{"formula": "corundum (aluminium oxide)", "case": "V(O) (q = 0), 40-atom cell, O-rich", "xc": "DFT-LDA", "remark": "doubtful: it includes the strain energy of another functional's geometry", "formation energy [eV]": 7.6}